Simulation summary

Q: What does r2SCAN give for YAl$_2$O$_3$N [Cmcm]?
A: The atomic volume is 10 Å³/atom.

Task: estimate the r2SCAN result for Li$_2$Sc$_2$TiGa$_2$H$_4$ [I4/mmm].
Answer: atomic volume 12 Å³/atom

Q: What does r2SCAN+rVV10 give for Cu$_3$SnO$_4$ [P-1]?
A: The atomic volume is 12 Å³/atom.

Task: estimate the r2SCAN result for CuAuGe [P4/nmm].
Answer: atomic volume 16 Å³/atom

Q: What does r2SCAN+U give for MnRhZrO$_5$ [Pbam]?
A: The atomic volume is 11 Å³/atom.

Q: What does r2SCAN give for Nd2Zr3N3 [P21/m] (no spin)?
A: The atomic volume is 18 Å³/atom.

Task: estimate the r2SCAN+rVV10 result for Zr$_2$OSe$_3$ [P-3m1].
Answer: atomic volume 22 Å³/atom

Q: What does r2SCAN+rVV10 give for MgSn$_3$As$_2$Br$_2$ [R3m]?
A: The atomic volume is 27 Å³/atom.